Relaxed structures from a DFT study of HfB2 (P6/mmm); AlB2-type structure, in tension along [2-1-10]

They can include metastable forms, forms that only their symmetry keeps from distorting, and reference structures, such as a clean host or a free molecule. Many lattices were held, and may come from another functional.

The crystal (HfB2), relaxed in r2SCAN with its tensile strain held at 1% and its other strains free:
{"group": "Cmmm", "cell": {"a": 3.168, "b": 5.43, "c": 3.474}, "sites": [["B", "4j", 0, 0.3334, 0.5], ["Hf", "2a", 0, 0, 0]]}

The crystal (HfB2), relaxed in r2SCAN with its tensile strain held at 2.5% and its other strains free:
{"group": "Cmmm", "cell": {"a": 3.215, "b": 5.425, "c": 3.46}, "sites": [["B", "4j", 0, 0.3337, 0.5], ["Hf", "2a", 0, 0, 0]]}

The crystal (HfB2), relaxed in r2SCAN with its tensile strain held at 5% and its other strains free:
{"group": "Cmmm", "cell": {"a": 3.293, "b": 5.418, "c": 3.44}, "sites": [["B", "4j", 0, 0.3344, 0.5], ["Hf", "2a", 0, 0, 0]]}

The crystal (HfB2), relaxed in r2SCAN with its tensile strain held at 7.5% and its other strains free:
{"group": "Cmmm", "cell": {"a": 3.371, "b": 5.414, "c": 3.422}, "sites": [["B", "4j", 0, 0.3352, 0.5], ["Hf", "2a", 0, 0, 0]]}

The crystal (HfB2), relaxed in r2SCAN with its tensile strain held at 10% and its other strains free:
{"group": "Cmmm", "cell": {"a": 3.45, "b": 5.416, "c": 3.4}, "sites": [["B", "4j", 0, 0.3362, 0.5], ["Hf", "2a", 0, 0, 0]]}

The crystal (HfB2), relaxed in r2SCAN with its tensile strain held at 12.5% and its other strains free:
{"group": "Cmmm", "cell": {"a": 3.528, "b": 5.416, "c": 3.379}, "sites": [["B", "4j", 0, 0.3372, 0.5], ["Hf", "2a", 0, 0, 0]]}

The crystal (HfB2), relaxed in r2SCAN with its tensile strain held at 15% and its other strains free:
{"group": "Cmmm", "cell": {"a": 3.607, "b": 5.41, "c": 3.367}, "sites": [["B", "4j", 0, 0.3376, 0.5], ["Hf", "2a", 0, 0, 0]]}

The crystal (HfB2), relaxed in r2SCAN with its tensile strain held at 17.5% and its other strains free:
{"group": "Cmmm", "cell": {"a": 3.685, "b": 5.403, "c": 3.354}, "sites": [["B", "4j", 0, 0.3379, 0.5], ["Hf", "2a", 0, 0, 0]]}

The crystal (HfB2), relaxed in r2SCAN with its tensile strain held at 20% and its other strains free:
{"group": "Cmmm", "cell": {"a": 3.763, "b": 5.393, "c": 3.342}, "sites": [["B", "4j", 0, 0.3384, 0.5], ["Hf", "2a", 0, 0, 0]]}

The crystal (HfB2), relaxed in r2SCAN with its tensile strain held at 22.5% and its other strains free:
{"group": "Cmmm", "cell": {"a": 3.842, "b": 5.384, "c": 3.335}, "sites": [["B", "4j", 0, 0.3392, 0.5], ["Hf", "2a", 0, 0, 0]]}

The crystal (HfB2), relaxed in r2SCAN with its tensile strain held at 27.5% and its other strains free:
{"group": "Cmmm", "cell": {"a": 3.999, "b": 5.361, "c": 3.318}, "sites": [["B", "4j", 0, 0.3398, 0.5], ["Hf", "2a", 0, 0, 0]]}

The crystal (HfB2), relaxed in r2SCAN with its tensile strain held at 30% and its other strains free:
{"group": "Cmmm", "cell": {"a": 4.077, "b": 5.345, "c": 3.316}, "sites": [["B", "4j", 0, 0.3399, 0.5], ["Hf", "2a", 0, 0, 0]]}

The crystal (HfB2), relaxed in r2SCAN with its tensile strain held at 32.5% and its other strains free:
{"group": "Cmmm", "cell": {"a": 4.155, "b": 5.328, "c": 3.318}, "sites": [["B", "4j", 0, 0.3398, 0.5], ["Hf", "2a", 0, 0, 0]]}

The crystal (HfB2), relaxed in r2SCAN with its tensile strain held at 25% and its other strains free:
{"group": "Cmmm", "cell": {"a": 3.92, "b": 5.371, "c": 3.326}, "sites": [["B", "4j", 0, 0.3393, 0.5], ["Hf", "2a", 0, 0, 0]]}

The crystal (HfB2), relaxed in PBEsol with its tensile strain held at 1% and its other strains free:
{"group": "Cmmm", "cell": {"a": 3.16, "b": 5.416, "c": 3.446}, "sites": [["B", "4j", 0, 0.3333, 0.5], ["Hf", "2a", 0, 0, 0]]}

The crystal (HfB2), relaxed in PBEsol with its tensile strain held at 2.5% and its other strains free:
{"group": "Cmmm", "cell": {"a": 3.207, "b": 5.413, "c": 3.432}, "sites": [["B", "4j", 0, 0.3335, 0.5], ["Hf", "2a", 0, 0, 0]]}

The crystal (HfB2), relaxed in PBEsol with its tensile strain held at 5% and its other strains free:
{"group": "Cmmm", "cell": {"a": 3.285, "b": 5.404, "c": 3.412}, "sites": [["B", "4j", 0, 0.3338, 0.5], ["Hf", "2a", 0, 0, 0]]}

The crystal (HfB2), relaxed in PBEsol with its tensile strain held at 7.5% and its other strains free:
{"group": "Cmmm", "cell": {"a": 3.363, "b": 5.402, "c": 3.39}, "sites": [["B", "4j", 0, 0.3346, 0.5], ["Hf", "2a", 0, 0, 0]]}

The crystal (HfB2), relaxed in PBEsol with its tensile strain held at 10% and its other strains free:
{"group": "Cmmm", "cell": {"a": 3.441, "b": 5.402, "c": 3.37}, "sites": [["B", "4j", 0, 0.3356, 0.5], ["Hf", "2a", 0, 0, 0]]}

The crystal (HfB2), relaxed in PBEsol with its tensile strain held at 12.5% and its other strains free:
{"group": "Cmmm", "cell": {"a": 3.52, "b": 5.404, "c": 3.352}, "sites": [["B", "4j", 0, 0.3364, 0.5], ["Hf", "2a", 0, 0, 0]]}

The crystal (HfB2), relaxed in PBEsol with its tensile strain held at 15% and its other strains free:
{"group": "Cmmm", "cell": {"a": 3.598, "b": 5.398, "c": 3.338}, "sites": [["B", "4j", 0, 0.337, 0.5], ["Hf", "2a", 0, 0, 0]]}

The crystal (HfB2), relaxed in PBEsol with its tensile strain held at 17.5% and its other strains free:
{"group": "Cmmm", "cell": {"a": 3.676, "b": 5.393, "c": 3.32}, "sites": [["B", "4j", 0, 0.3373, 0.5], ["Hf", "2a", 0, 0, 0]]}

The crystal (HfB2), relaxed in PBEsol with its tensile strain held at 20% and its other strains free:
{"group": "Cmmm", "cell": {"a": 3.754, "b": 5.385, "c": 3.306}, "sites": [["B", "4j", 0, 0.3376, 0.5], ["Hf", "2a", 0, 0, 0]]}

The crystal (HfB2), relaxed in PBEsol with its tensile strain held at 22.5% and its other strains free:
{"group": "Cmmm", "cell": {"a": 3.833, "b": 5.375, "c": 3.3}, "sites": [["B", "4j", 0, 0.3382, 0.5], ["Hf", "2a", 0, 0, 0]]}

The crystal (HfB2), relaxed in PBEsol with its tensile strain held at 25% and its other strains free:
{"group": "Cmmm", "cell": {"a": 3.911, "b": 5.369, "c": 3.289}, "sites": [["B", "4j", 0, 0.339, 0.5], ["Hf", "2a", 0, 0, 0]]}

The crystal (HfB2), relaxed in PBEsol with its tensile strain held at 30% and its other strains free:
{"group": "Cmmm", "cell": {"a": 4.067, "b": 5.353, "c": 3.272}, "sites": [["B", "4j", 0, 0.34, 0.5], ["Hf", "2a", 0, 0, 0]]}

The crystal (HfB2), relaxed in PBEsol with its tensile strain held at 32.5% and its other strains free:
{"group": "Cmmm", "cell": {"a": 4.145, "b": 5.338, "c": 3.269}, "sites": [["B", "4j", 0, 0.3402, 0.5], ["Hf", "2a", 0, 0, 0]]}

The crystal (HfB2), relaxed in PBEsol with its tensile strain held at 27.5% and its other strains free:
{"group": "Cmmm", "cell": {"a": 3.989, "b": 5.358, "c": 3.28}, "sites": [["B", "4j", 0, 0.3393, 0.5], ["Hf", "2a", 0, 0, 0]]}

The crystal (HfB2), relaxed in RPBE with its tensile strain held at 1% and its other strains free:
{"group": "Cmmm", "cell": {"a": 3.194, "b": 5.474, "c": 3.504}, "sites": [["B", "4j", 0, 0.3334, 0.5], ["Hf", "2a", 0, 0, 0]]}

The crystal (HfB2), relaxed in RPBE with its tensile strain held at 2.5% and its other strains free:
{"group": "Cmmm", "cell": {"a": 3.242, "b": 5.471, "c": 3.491}, "sites": [["B", "4j", 0, 0.3335, 0.5], ["Hf", "2a", 0, 0, 0]]}

The crystal (HfB2), relaxed in RPBE with its tensile strain held at 5% and its other strains free:
{"group": "Cmmm", "cell": {"a": 3.321, "b": 5.462, "c": 3.472}, "sites": [["B", "4j", 0, 0.3341, 0.5], ["Hf", "2a", 0, 0, 0]]}

The crystal (HfB2), relaxed in RPBE with its tensile strain held at 7.5% and its other strains free:
{"group": "Cmmm", "cell": {"a": 3.4, "b": 5.459, "c": 3.453}, "sites": [["B", "4j", 0, 0.3351, 0.5], ["Hf", "2a", 0, 0, 0]]}

The crystal (HfB2), relaxed in RPBE with its tensile strain held at 10% and its other strains free:
{"group": "Cmmm", "cell": {"a": 3.479, "b": 5.455, "c": 3.43}, "sites": [["B", "4j", 0, 0.3362, 0.5], ["Hf", "2a", 0, 0, 0]]}

The crystal (HfB2), relaxed in RPBE with its tensile strain held at 12.5% and its other strains free:
{"group": "Cmmm", "cell": {"a": 3.558, "b": 5.453, "c": 3.412}, "sites": [["B", "4j", 0, 0.337, 0.5], ["Hf", "2a", 0, 0, 0]]}

The crystal (HfB2), relaxed in RPBE with its tensile strain held at 15% and its other strains free:
{"group": "Cmmm", "cell": {"a": 3.637, "b": 5.444, "c": 3.402}, "sites": [["B", "4j", 0, 0.3369, 0.5], ["Hf", "2a", 0, 0, 0]]}

The crystal (HfB2), relaxed in RPBE with its tensile strain held at 17.5% and its other strains free:
{"group": "Cmmm", "cell": {"a": 3.716, "b": 5.449, "c": 3.382}, "sites": [["B", "4j", 0, 0.3377, 0.5], ["Hf", "2a", 0, 0, 0]]}

The crystal (HfB2), relaxed in RPBE with its tensile strain held at 20% and its other strains free:
{"group": "Cmmm", "cell": {"a": 3.795, "b": 5.438, "c": 3.37}, "sites": [["B", "4j", 0, 0.3384, 0.5], ["Hf", "2a", 0, 0, 0]]}

The crystal (HfB2), relaxed in RPBE with its tensile strain held at 22.5% and its other strains free:
{"group": "Cmmm", "cell": {"a": 3.874, "b": 5.423, "c": 3.365}, "sites": [["B", "4j", 0, 0.3391, 0.5], ["Hf", "2a", 0, 0, 0]]}

The crystal (HfB2), relaxed in RPBE with its tensile strain held at 27.5% and its other strains free:
{"group": "Cmmm", "cell": {"a": 4.032, "b": 5.403, "c": 3.346}, "sites": [["B", "4j", 0, 0.3397, 0.5], ["Hf", "2a", 0, 0, 0]]}

The crystal (HfB2), relaxed in RPBE with its tensile strain held at 30% and its other strains free:
{"group": "Cmmm", "cell": {"a": 4.111, "b": 5.391, "c": 3.343}, "sites": [["B", "4j", 0, 0.3398, 0.5], ["Hf", "2a", 0, 0, 0]]}

The crystal (HfB2), relaxed in RPBE with its tensile strain held at 32.5% and its other strains free:
{"group": "Cmmm", "cell": {"a": 4.19, "b": 5.374, "c": 3.342}, "sites": [["B", "4j", 0, 0.3401, 0.5], ["Hf", "2a", 0, 0, 0]]}

The crystal (HfB2), relaxed in RPBE with its tensile strain held at 25% and its other strains free:
{"group": "Cmmm", "cell": {"a": 3.953, "b": 5.414, "c": 3.354}, "sites": [["B", "4j", 0, 0.3394, 0.5], ["Hf", "2a", 0, 0, 0]]}
